{"compound": "takedaite (Ca3(BO3)2)", "system": "temperature: 60", "method": "Boltzmann equation in r²SCAN", "mean lattice thermal conductivity at 60 K by the Boltzmann equation in r2SCAN [W/(m K)]": 7.56, "lattice thermal conductivity in its worst direction at 60 K by the Boltzmann equation in r2SCAN [W/(m K)]": 7.15, "ratio of the best direction's lattice thermal conductivity to the worst's at 60 K by the Boltzmann equation in r2SCAN": 1.17, "mean width of the phonons, as a share of their frequency, at 60 K by the Boltzmann equation in r2SCAN [%]": 0.75, "share of the lattice thermal conductivity that is tunnelling between modes at 60 K by the Boltzmann equation in r2SCAN [%]": 1.98}